First-principles data

[LDA] trigonal ScInAl6N8 (space group P3m1): calculated widest DOS gap near the Fermi level EF = 1.539 eV, calculated gap between the highest occupied and lowest unoccupied levels = 1.539 eV
[HSE06] rhombohedral BiAlO3 (space group R3c), Sc substituting for Bi, 1 in 8: calculated widest DOS gap near the Fermi level EF = 4.360 eV, calculated gap between the highest occupied and lowest unoccupied levels = 4.360 eV